Relaxed structures from a DFT study of interstitial N at the threading mixed (a+c) dislocation in AlN (P63mc)

They can include metastable forms and reference structures, such as a clean host or a free molecule. Learned potentials proposed many of the starting structures, and made any amorphous part.

The defect in the dipole's cell (Al336N337, charge +3), relaxed in r2SCAN:
673
Lattice="18.421 -18.8895 1.8583 18.7425 18.8895 -2.6399 0 0 9.9566" pbc="T T T"
N 13.566 11.734 -1.647
N 22.892 11.658 -1.549
Al 27.472 7.256 -1.43
N 16.718 11.726 -1.43
N 19.836 11.691 -1.41
Al 25.929 9.868 -1.285
N 21.57 14.375 -1.268
N 15.419 14.477 -1.258
N 18.513 14.407 -1.208
Al 26.058 4.592 -1.061
Al 24.427 7.218 -1.094
Al 13.511 9.871 -1.104
Al 15.119 7.168 -0.984
Al 22.873 9.876 -1.005
Al 24.459 12.528 -1.025
Al 23.029 4.526 -0.855
Al 18.264 7.2 -0.878
Al 21.366 7.201 -0.915
Al 16.669 9.894 -0.913
Al 19.793 9.887 -0.881
Al 15.175 12.622 -0.856
N 17.33 17.149 -0.901
N 20.403 17.097 -0.947
Al 27.901 2.038 -0.76
Al 16.837 4.498 -0.798
Al 19.956 4.513 -0.775
Al 18.323 12.587 -0.759
Al 21.414 12.569 -0.812
Al 24.842 1.863 -0.694
Al 34.521 0.997 -0.604
Al 31.455 1.207 -0.591
Al 18.678 1.813 -0.588
Al 21.762 1.823 -0.618
Al 29.586 -0.49 -0.537
Al 17.061 15.329 -0.517
Al 20.106 15.284 -0.545
Al 26.624 -0.783 -0.427
N 31.848 4.665 -0.343
Al 18.938 18.017 -0.233
Al 9.443 0.444 -0.066
Al 33.407 3.708 -0.092
Al 28.542 -3.446 0.037
N 7.096 4.409 -0.007
Al 6.557 0.777 0.064
Al 3.505 0.869 0.079
Al 27.151 -6.282 0.182
N 30.262 -4.442 0.165
Al 13.174 -3.685 0.219
N 28.954 4.673 0.302
N 8.831 7.091 0.311
Al 5.429 3.533 0.398
N 27.421 7.269 0.447
N 10.372 4.26 0.482
N 10.391 9.901 0.488
Al 30.319 -6.36 0.554
N 8.713 -4.662 0.618
Al 8.619 3.417 0.608
N 25.885 9.893 0.599
Al 11.76 -6.366 0.69
Al 30.525 3.944 0.709
Al 7.186 6.192 0.708
N 11.962 7.103 0.668
N 7.166 -7.269 0.777
N 26.043 4.57 0.817
N 24.404 7.219 0.791
N 13.51 9.932 0.806
Al 28.999 6.44 0.861
N 15.126 7.179 0.925
N 22.841 9.894 0.887
N 24.401 12.568 0.861
Al 10.249 -9.009 0.956
Al 10.267 -3.866 0.978
N 32.706 -1.537 0.997
N 13.679 4.401 0.967
N 23.038 4.513 1.035
N 18.267 7.203 1.024
N 21.359 7.203 0.98
Al 27.46 9.028 1.021
N 16.661 9.917 0.992
N 19.773 9.905 1.018
N 15.135 12.651 1.044
N 27.957 1.969 1.112
N 16.856 4.485 1.108
N 19.972 4.503 1.124
Al 10.356 6.099 1.051
N 18.274 12.618 1.142
N 21.363 12.6 1.083
Al 8.739 -6.407 1.187
N 5.821 -4.572 1.163
N 24.871 1.837 1.203
Al 11.931 8.938 1.218
Al 32.614 -3.295 1.348
N 29.571 -0.533 1.322
N 34.527 1.051 1.302
N 31.472 1.343 1.284
N 12.504 1.603 1.327
N 15.608 1.755 1.308
N 18.703 1.795 1.313
N 21.79 1.803 1.282
Al 25.97 6.363 1.29
N 26.632 -0.802 1.449
Al 27.602 3.763 1.373
Al 13.558 6.235 1.428
Al 24.402 8.995 1.36
Al 13.5 11.766 1.385
N 16.873 15.347 1.375
N 20.004 15.32 1.353
N 7.795 -1.967 1.498
N 20.517 -0.908 1.514
N 23.591 -0.892 1.491
Al 12.162 3.424 1.543
Al 22.922 6.312 1.534
Al 15.089 8.995 1.478
Al 22.908 11.657 1.541
N 4.731 -1.834 1.614
N 11.321 -1.334 1.627
N 14.353 -1.001 1.625
N 17.436 -0.923 1.555
Al 24.601 3.649 1.623
Al 16.721 6.297 1.603
Al 19.84 6.306 1.633
Al 18.229 9 1.598
Al 21.332 8.989 1.555
Al 16.7 11.706 1.639
N 22.323 -14.388 1.719
N 19.204 -14.338 1.733
Al 7.383 -3.747 1.722
N 19.236 -3.616 1.737
N 22.328 -3.615 1.711
Al 34.329 -0.755 1.682
Al 15.323 3.569 1.716
Al 21.544 3.614 1.741
Al 19.833 11.682 1.669
N 18.855 18.051 1.662
N 16.169 -3.638 1.848
N 25.438 -3.578 1.758
Al 31.32 -0.503 1.806
N 9.414 0.481 1.795
Al 18.451 3.605 1.77
N 33.378 3.788 1.776
Al 15.224 14.419 1.798
Al 21.544 14.356 1.818
N 16.141 -14.275 1.884
N 20.928 -11.687 1.87
N 24.077 -11.739 1.934
N 19.425 -8.994 1.947
N 22.545 -9.021 1.928
N 17.838 -6.312 1.945
N 20.934 -6.318 1.861
N 24.058 -6.319 1.901
Al 23.365 0.932 1.917
Al 26.47 1.041 1.856
Al 29.63 1.479 1.93
Al 18.446 14.382 1.871
Al 18.858 -17.973 1.974
N 17.828 -11.647 1.963
Al 4.405 -3.642 1.989
N 28.556 -3.421 1.955
N 6.564 0.82 1.953
Al 14.128 0.824 2.004
N 3.519 0.898 1.977
Al 17.195 0.891 1.981
Al 20.277 0.906 1.96
N 16.335 -8.984 2.113
N 25.688 -9.031 2.058
N 27.198 -6.265 2.084
N 13.147 -3.762 2.085
Al 28.241 -1.529 2.103
Al 33.064 2.008 2.067
Al 20.373 17.074 2.13
Al 20.733 -15.294 2.224
N 14.757 -11.613 2.224
N 14.773 -6.344 2.166
Al 30.273 -4.292 2.203
Al 19.006 -1.805 2.193
Al 22.079 -1.794 2.16
Al 25.16 -1.738 2.156
Al 11.173 0.514 2.177
Al 17.297 17.124 2.169
Al 17.665 -15.249 2.305
Al 15.943 -1.83 2.27
Al 9.492 -1.504 2.337
Al 6.351 -1.018 2.286
N 5.454 3.573 2.304
Al 19.369 -12.578 2.449
Al 22.467 -12.621 2.427
N 13.26 -8.971 2.426
Al 17.729 -4.51 2.437
Al 20.792 -4.509 2.359
Al 23.889 -4.497 2.372
Al 12.9 -1.973 2.385
Al 3.259 -0.922 2.354
Al 20.973 -9.905 2.505
Al 19.394 -7.202 2.51
Al 22.489 -7.217 2.482
N 30.346 -6.175 2.462
Al 27.009 -4.428 2.468
N 8.642 3.437 2.503
N 30.399 3.7 2.47
Al 16.312 -12.532 2.63
N 11.716 -11.592 2.639
Al 17.892 -9.879 2.606
Al 24.089 -9.941 2.554
Al 25.616 -7.211 2.592
N 11.708 -6.339 2.568
Al 14.712 -4.554 2.637
N 7.218 6.22 2.616
Al 16.336 -7.204 2.675
Al 8.198 1.586 2.658
Al 5.119 1.741 2.668
Al 2.044 1.806 2.679
N 28.949 6.384 2.736
Al 27.222 -9.976 2.761
N 10.197 -8.99 2.836
N 10.136 -3.652 2.751
Al 31.959 4.615 2.778
Al 14.831 -9.85 2.858
Al 28.762 -7.152 2.871
N 27.416 8.996 2.903
Al 13.286 -12.471 3.008
Al 13.288 -7.203 2.99
N 10.412 6.114 2.973
N 8.68 -6.355 3.066
Al 11.696 -4.549 3.085
N 32.024 -3.54 3.054
Al 7.098 4.363 3.057
N 11.967 8.943 3.138
Al 11.782 -9.84 3.242
N 27.516 3.68 3.238
N 25.923 6.323 3.175
N 24.366 8.975 3.248
N 13.584 6.231 3.339
N 13.564 11.748 3.32
Al 10.256 -7.238 3.432
N 12.138 3.442 3.433
Al 29.061 4.653 3.4
N 22.885 6.286 3.427
Al 8.796 7.057 3.372
N 15.113 8.991 3.387
N 21.311 8.984 3.45
N 22.889 11.661 3.43
N 24.545 3.607 3.513
N 16.718 6.287 3.507
N 19.816 6.291 3.532
Al 27.471 7.26 3.546
N 18.223 9.006 3.5
Al 10.352 9.835 3.54
N 16.703 11.74 3.55
N 7.274 -3.66 3.588
N 34.23 -0.76 3.569
N 15.301 3.553 3.622
N 21.501 3.581 3.639
Al 10.405 4.269 3.562
N 19.829 11.696 3.568
Al 8.83 -4.619 3.738
N 31.294 -0.535 3.669
N 18.42 3.581 3.673
Al 11.942 7.082 3.729
Al 25.928 9.87 3.693
N 21.557 14.378 3.71
N 15.278 14.511 3.708
N 23.328 0.891 3.82
N 26.427 1.005 3.76
N 29.558 1.346 3.809
N 18.472 14.414 3.769
N 18.867 -17.947 3.875
Al 7.213 -7.247 3.876
N 4.315 -3.595 3.88
N 14.101 0.792 3.899
N 17.162 0.859 3.88
N 20.24 0.872 3.861
Al 26.055 4.599 3.912
Al 24.425 7.221 3.883
Al 13.527 9.848 3.853
N 28.17 -1.537 3.96
N 33.029 2.053 3.95
Al 13.654 4.431 4.028
Al 15.122 7.166 3.991
Al 22.872 9.878 3.973
Al 24.458 12.529 3.953
N 20.393 17.099 4.029
N 20.748 -15.267 4.126
N 18.97 -1.839 4.091
N 22.051 -1.83 4.061
N 25.139 -1.779 4.06
Al 32.642 -1.593 4.114
N 11.151 0.548 4.051
Al 23.025 4.531 4.122
Al 18.263 7.202 4.099
Al 21.364 7.204 4.063
Al 16.668 9.901 4.062
Al 19.792 9.89 4.096
Al 15.168 12.65 4.12
N 17.314 17.156 4.068
N 17.666 -15.219 4.2
N 15.903 -1.868 4.166
N 9.431 -1.391 4.239
N 6.284 -0.961 4.187
Al 27.912 2.058 4.21
Al 16.837 4.498 4.18
Al 19.954 4.515 4.202
Al 18.315 12.593 4.218
Al 21.411 12.571 4.166
N 19.368 -12.558 4.345
N 22.483 -12.594 4.33
Al 5.83 -4.593 4.263
N 17.691 -4.538 4.33
N 20.772 -4.532 4.258
N 23.892 -4.518 4.279
N 12.879 -2.027 4.263
N 3.185 -0.876 4.253
Al 24.83 1.885 4.286
N 20.974 -9.895 4.404
N 19.375 -7.211 4.406
N 22.495 -7.22 4.386
N 27.058 -4.427 4.372
Al 34.51 1.002 4.38
Al 31.41 1.253 4.358
Al 12.502 1.663 4.399
Al 15.588 1.781 4.383
Al 18.676 1.814 4.39
Al 21.758 1.826 4.361
Al 17.002 15.343 4.437
Al 20.089 15.287 4.428
N 16.293 -12.51 4.516
N 17.873 -9.872 4.498
N 24.112 -9.924 4.462
N 25.662 -7.2 4.508
N 14.652 -4.59 4.52
Al 26.58 -0.711 4.537
Al 29.57 -0.459 4.454
N 8.144 1.656 4.548
Al 17.399 -17.022 4.602
N 16.296 -7.218 4.563
Al 7.74 -2.044 4.599
Al 17.414 -0.899 4.634
Al 20.484 -0.887 4.593
Al 23.548 -0.86 4.57
N 1.987 1.846 4.576
N 5.071 1.79 4.566
N 31.896 4.717 4.635
N 27.259 -9.968 4.676
N 14.793 -9.86 4.743
Al 28.389 -3.19 4.733
Al 4.699 -1.866 4.693
Al 11.293 -1.216 4.724
Al 14.337 -0.96 4.702
Al 18.928 18.016 4.743
Al 19.249 -14.365 4.816
Al 22.346 -14.418 4.793
N 28.835 -7.141 4.817
Al 19.214 -3.598 4.817
Al 22.289 -3.593 4.785
Al 25.377 -3.538 4.824
N 13.238 -12.501 4.884
Al 20.942 -11.699 4.949
N 13.232 -7.232 4.874
Al 20.918 -6.306 4.938
Al 16.165 -3.611 4.934
Al 9.441 0.444 4.913
Al 33.417 3.718 4.886
Al 16.213 -14.301 4.977
Al 24.068 -11.756 5.003
Al 19.433 -8.99 5.029
Al 22.533 -9.021 5.002
Al 17.839 -6.297 5.029
Al 24.028 -6.307 4.972
N 11.612 -4.63 4.952
Al 6.555 0.776 5.042
N 7.095 4.408 4.971
Al 17.866 -11.655 5.05
N 11.734 -9.868 5.122
Al 25.659 -9.039 5.125
Al 3.501 0.869 5.057
Al 16.363 -8.976 5.202
Al 27.167 -6.238 5.151
Al 13.174 -3.684 5.197
Al 14.818 -11.622 5.316
N 10.198 -7.272 5.31
Al 14.793 -6.32 5.261
N 28.942 4.709 5.262
N 8.832 7.089 5.288
Al 5.429 3.532 5.376
N 27.415 7.28 5.426
N 10.403 9.898 5.448
Al 13.306 -8.975 5.521
N 10.371 4.258 5.459
N 8.711 -4.661 5.597
Al 8.618 3.416 5.586
Al 30.538 4.053 5.623
N 11.963 7.097 5.646
N 25.884 9.897 5.577
Al 11.781 -11.606 5.738
Al 30.369 -6.525 5.721
Al 11.76 -6.365 5.667
N 30.368 -3.698 5.741
Al 7.186 6.19 5.686
N 7.165 -7.267 5.756
N 26.039 4.576 5.793
Al 28.994 6.464 5.836
N 24.402 7.221 5.77
N 13.54 9.886 5.767
N 24.404 12.569 5.839
Al 10.248 -9.007 5.933
N 13.679 4.397 5.944
N 15.133 7.164 5.902
N 22.843 9.894 5.865
Al 10.266 -3.865 5.955
N 32.674 -1.546 6.006
N 23.039 4.512 6.015
Al 10.355 6.095 6.03
N 18.269 7.199 6.002
N 21.36 7.201 5.958
Al 27.459 9.036 6
N 16.667 9.908 5.97
N 19.777 9.902 5.995
N 15.174 12.657 6.03
N 5.816 -4.571 6.141
N 28.008 1.988 6.101
N 16.858 4.481 6.087
N 19.973 4.501 6.102
N 18.294 12.616 6.121
N 21.371 12.599 6.061
Al 8.738 -6.406 6.165
N 24.883 1.84 6.187
Al 11.939 8.926 6.201
Al 32.364 -3.321 6.323
N 29.597 -0.779 6.253
N 34.52 1.04 6.279
N 31.435 1.336 6.26
N 12.503 1.602 6.306
N 15.608 1.753 6.286
N 18.704 1.794 6.292
N 21.794 1.803 6.261
Al 27.602 3.783 6.339
Al 25.968 6.368 6.268
Al 24.403 8.996 6.338
N 20.037 15.323 6.326
N 16.97 15.358 6.338
N 26.62 -0.789 6.433
Al 13.56 6.229 6.407
Al 13.607 11.66 6.414
N 17.336 -16.991 6.497
N 7.793 -1.967 6.476
N 17.436 -0.923 6.534
N 20.516 -0.908 6.493
N 23.587 -0.891 6.468
Al 12.162 3.421 6.523
Al 22.922 6.312 6.513
Al 15.105 8.968 6.467
Al 21.335 8.987 6.533
Al 22.913 11.655 6.52
N 4.727 -1.833 6.592
N 11.321 -1.334 6.605
N 14.353 -1.001 6.603
Al 24.603 3.652 6.605
Al 16.725 6.289 6.584
Al 19.842 6.303 6.612
Al 18.236 8.994 6.576
Al 16.732 11.693 6.621
Al 19.845 11.676 6.649
N 18.873 18.054 6.64
N 22.323 -14.389 6.697
N 19.207 -14.337 6.712
Al 7.38 -3.747 6.7
N 19.236 -3.615 6.715
N 22.326 -3.612 6.689
N 25.437 -3.578 6.735
N 28.385 -3.423 6.673
Al 34.307 -0.771 6.661
Al 15.324 3.566 6.695
Al 18.453 3.603 6.749
Al 21.545 3.613 6.72
N 20.93 -11.686 6.849
N 20.936 -6.317 6.839
N 29.67 -3.75 6.821
N 16.17 -3.638 6.827
Al 31.272 -0.493 6.788
N 9.414 0.48 6.773
Al 26.5 1.064 6.836
N 33.371 3.772 6.755
Al 15.41 14.429 6.796
Al 18.499 14.383 6.844
Al 21.563 14.355 6.795
N 16.152 -14.269 6.863
N 24.078 -11.739 6.911
N 17.833 -11.644 6.942
N 19.428 -8.993 6.925
N 22.548 -9.02 6.906
N 17.84 -6.31 6.923
N 24.062 -6.316 6.878
N 6.563 0.819 6.931
Al 20.279 0.906 6.939
Al 23.372 0.934 6.896
Al 18.851 -17.974 6.953
N 25.692 -9.033 7.035
Al 4.399 -3.641 6.966
Al 14.128 0.824 6.983
N 3.516 0.898 6.954
Al 17.196 0.891 6.96
Al 29.736 1.839 7.023
Al 33.059 1.988 7.03
N 16.341 -8.978 7.091
N 14.775 -6.342 7.144
N 27.216 -6.259 7.064
N 13.149 -3.761 7.063
Al 22.077 -1.792 7.141
Al 25.148 -1.734 7.138
Al 28.204 -1.466 7.124
Al 17.326 17.125 7.147
Al 20.387 17.074 7.107
Al 20.733 -15.295 7.203
N 14.772 -11.595 7.2
Al 15.943 -1.829 7.249
Al 19.005 -1.804 7.171
Al 11.173 0.513 7.155
Al 17.668 -15.249 7.284
Al 20.791 -4.508 7.338
Al 9.492 -1.505 7.314
Al 6.35 -1.018 7.263
Al 3.255 -0.922 7.331
N 5.452 3.572 7.282
Al 19.371 -12.578 7.428
Al 22.468 -12.622 7.406
N 13.264 -8.966 7.404
Al 17.729 -4.508 7.416
Al 23.88 -4.496 7.352
Al 12.9 -1.972 7.363
N 30.376 3.681 7.384
Al 20.974 -9.905 7.483
Al 24.09 -9.943 7.533
Al 19.395 -7.201 7.489
Al 22.489 -7.217 7.46
N 11.709 -6.337 7.546
Al 26.939 -4.459 7.51
N 8.641 3.435 7.481
Al 16.318 -12.528 7.608
N 11.723 -11.581 7.619
Al 17.895 -9.876 7.584
Al 25.615 -7.219 7.567
N 30.459 -6.246 7.572
Al 14.712 -4.552 7.615
Al 8.198 1.585 7.637
Al 5.117 1.741 7.646
N 7.216 6.216 7.594
Al 27.225 -9.981 7.74
Al 16.338 -7.2 7.653
N 10.138 -3.651 7.728
Al 2.042 1.805 7.657
N 28.951 6.371 7.715
Al 14.838 -9.84 7.837
N 10.198 -8.986 7.814
Al 31.958 4.589 7.759
Al 28.751 -7.188 7.902
N 27.417 8.992 7.882
Al 13.306 -12.438 7.987
Al 13.29 -7.199 7.968
N 8.682 -6.354 8.044
Al 7.097 4.362 8.035
N 10.412 6.111 7.952
Al 11.697 -4.547 8.062
N 11.966 8.94 8.118
Al 11.784 -9.831 8.22
N 32.309 -3.455 8.186
N 27.522 3.669 8.214
N 25.926 6.316 8.153
N 24.367 8.972 8.226
N 13.584 6.229 8.317
Al 10.257 -7.236 8.41
Al 30.783 -4.506 8.358
N 12.139 3.441 8.413
Al 29.058 4.653 8.403
N 22.887 6.282 8.406
Al 8.794 7.054 8.351
N 15.104 8.993 8.377
N 21.313 8.98 8.428
N 34.259 -0.761 8.547
N 24.552 3.595 8.494
Al 10.407 4.269 8.542
N 16.716 6.286 8.488
N 19.818 6.289 8.511
N 18.225 9.001 8.478
Al 10.349 9.834 8.529
N 7.278 -3.659 8.565
N 15.301 3.552 8.601
N 21.504 3.578 8.617
Al 8.833 -4.618 8.715
N 31.308 -0.564 8.661
N 26.452 0.957 8.737
N 18.421 3.581 8.652
Al 11.943 7.085 8.707
N 20.243 0.87 8.839
N 23.334 0.884 8.796
N 29.582 1.352 8.817
N 18.862 -17.947 8.852
Al 7.214 -7.245 8.855
N 4.327 -3.593 8.856
N 14.101 0.792 8.878
N 17.163 0.858 8.859
N 33.036 2.039 8.914
N 22.057 -1.832 9.041
N 25.151 -1.795 9.035
N 28.257 -1.718 8.998
Al 32.683 -1.638 9.044
N 11.152 0.547 9.03
Al 13.654 4.431 9.007
N 20.745 -15.268 9.105
N 15.904 -1.869 9.144
N 18.972 -1.84 9.07
N 17.662 -15.222 9.179
Al 5.837 -4.593 9.24
N 20.774 -4.532 9.237
N 12.88 -2.028 9.241
N 9.432 -1.391 9.217
N 6.288 -0.96 9.165
N 3.194 -0.875 9.23
N 19.365 -12.56 9.324
N 22.48 -12.596 9.308
N 17.691 -4.539 9.309
N 23.898 -4.52 9.257
N 20.971 -9.896 9.383
N 24.108 -9.929 9.439
N 19.373 -7.212 9.384
N 22.49 -7.221 9.363
N 27.072 -4.453 9.395
Al 12.503 1.663 9.377
Al 15.589 1.781 9.362
N 16.288 -12.516 9.495
N 17.87 -9.875 9.476
N 16.294 -7.221 9.542
N 25.643 -7.215 9.477
N 14.652 -4.591 9.499
N 8.146 1.656 9.527
N 5.074 1.791 9.545
Al 17.394 -17.027 9.579
Al 7.743 -2.043 9.577
Al 17.415 -0.9 9.612
Al 20.488 -0.888 9.572
Al 23.56 -0.865 9.551
N 1.992 1.847 9.554
N 27.257 -9.98 9.653
N 14.788 -9.868 9.724
Al 4.706 -1.865 9.671
Al 11.293 -1.216 9.703
Al 14.337 -0.96 9.68
Al 19.246 -14.367 9.795
Al 22.345 -14.419 9.772
N 28.778 -7.213 9.782
Al 19.214 -3.599 9.795
Al 22.293 -3.595 9.766
Al 25.39 -3.546 9.818
N 13.228 -12.524 9.866
Al 20.94 -11.701 9.927
N 13.231 -7.234 9.852
Al 20.916 -6.307 9.917
N 11.612 -4.63 9.93
Al 16.165 -3.612 9.913
Al 16.207 -14.308 9.955
Al 24.066 -11.759 9.981
Al 17.862 -11.658 10.029
Al 19.431 -8.992 10.007
Al 22.531 -9.023 9.981
Al 17.838 -6.299 10.008
Al 24.023 -6.311 9.951
N 11.734 -9.874 10.1
Al 25.656 -9.048 10.103
Al 16.36 -8.98 10.182
Al 14.792 -6.321 10.24
Al 14.812 -11.633 10.299
N 10.198 -7.274 10.288
Al 13.304 -8.978 10.501
Al 11.779 -11.61 10.72
N 17.342 -16.991 11.474
